DFT results

| Compound | System | Method | Remark | Result |
|---|---|---|---|---|
| free-standing (110) slab of polar orthorhombic (Pca21) HfO₂ with 8 cation layers | c as the polar axis, uptake of 3 H₂O per surface in a 36 Å² cell | r2SCAN+rVV10 | not checked against measurements; sensitive to the arrangement of H | magnitude of the difference between its faces' vacuum levels 0.01 eV; change in ionisation energy from the bare film (from the bulk band edge, mean of both faces) -0.44 eV |
| a free-standing (111) film of 5 cation layers cut from monoclinic (P21/c) ZrO2 | with 1 HCl taken up on each face per 49 Å² cell | LDA on r2SCAN+rVV10 geometries | not checked against measurements; sensitive to the arrangement of H | magnitude of the difference between its faces' vacuum levels 0.00 eV |